| Crystal | Case | Theory | Remark | Reaction energy (from the separated reactants to the adsorbed products) [eV] | Reaction energy (from the separated reactants to the separated products) [eV] | Desorption energy of the gaseous product [eV] |
|---|---|---|---|---|---|---|
| amorphous HfO2 with 6.7 OH per nm² | reaction O-H* + Si2H6 → O-SiH3* + SiH4, 1.19 nm² cell | ωB97M-V//r2SCAN+rVV10 | not checked against measurements; one patch of a glass that a learned potential made | -1.65 | -1.16 | 0.49 |